Simulation summary

clean Mo(110), reaction MoO2(acac)2 → MoO2(acac)2* (between the inhibitors; MoO2(acac)2 = bis(acetylacetonato)dioxomolybdenum) at a full inhibitor layer of bis(dimethylamino)dimethylsilane (bound by SiMe2(NMe2)2 → SiC6H17N2* + ½ H2; 2.0 per nm²), 1.54 nm² slab cell, gas phase at 10 Pa
functional: transition-state theory on optB88-vdW//r2SCAN+rVV10
remark: not checked against measurements; from a constrained structure, not a true saddle; the adsorbed precursor is ionized, so this holds only at about one per cell; the inhibitors move aside, over an unknown barrier; the top may be a constrained point on the way into the layer; with estimated vibrations
log10 of the net rate per site in s⁻¹ at 150 °C, ignoring competing reactions: -4.8
log10 of the net rate per site in s⁻¹ at 250 °C, ignoring competing reactions: -3.8
log10 of the net rate per site in s⁻¹ at 350 °C, ignoring competing reactions: -4.3

amorphous SiO2 with 4.1 OH per nm², reaction Hhfac → hfac* + H* (by O-H scission, opening one of the surface's Si-O bonds; Hhfac = hexafluoroacetylacetone (enol)), 1.45 nm² cell, gas at 10 Pa
functional: transition-state theory on r2SCAN+rVV10
remark: this method missed its lab check on sticking probabilities; one patch of a glass that a learned potential made; the product can fall back, so it assumes a further step that takes 1 s; the slab has a lower form; with estimated vibrations
log10 of the net rate per site in s⁻¹ at 150 °C, ignoring competing reactions: -12.0
log10 of the net rate per site in s⁻¹ at 250 °C, ignoring competing reactions: -12.9
log10 of the net rate per site in s⁻¹ at 350 °C, ignoring competing reactions: -13.5
log10 of the net rate per site in s⁻¹ at 450 °C, ignoring competing reactions: -13.9

clean W(110), reaction BuPO3H2 → O2P(OH)Bu* + H* (by O-H scission; BuPO3H2 = butylphosphonic acid), 1.13 nm² slab cell, gas phase at 10 Pa
functional: transition-state theory on r2SCAN+rVV10
remark: this method missed its lab check on sticking probabilities
log10 of the net rate per site in s⁻¹ at 150 °C, ignoring competing reactions: 4.3
log10 of the net rate per site in s⁻¹ at 250 °C, ignoring competing reactions: 4.3
log10 of the net rate per site in s⁻¹ at 350 °C, ignoring competing reactions: 4.3
log10 of the net rate per site in s⁻¹ at 450 °C, ignoring competing reactions: 4.2

clean Cu(111), reaction [C8H17S]* + HfCl4 → Cl* + [C8H17S]HfCl3 at a full inhibitor layer of 1-octanethiol (bound by OctSH → C8H17S* + ½ H2; 6.1 per nm²), less one molecule per cell,, 1.48 nm² slab cell, gas phase at 10 Pa
functional: transition-state theory on optB88-vdW//r2SCAN+rVV10
remark: not checked against measurements; from a constrained structure, not a true saddle; the products lie above the transition state; the separated products may be too high; the top may be a constrained point on the way into the layer; with estimated vibrations
log10 of the net rate per site in s⁻¹ at 150 °C, ignoring competing reactions: -12.5
log10 of the net rate per site in s⁻¹ at 250 °C, ignoring competing reactions: -9.2
log10 of the net rate per site in s⁻¹ at 350 °C, ignoring competing reactions: -7.6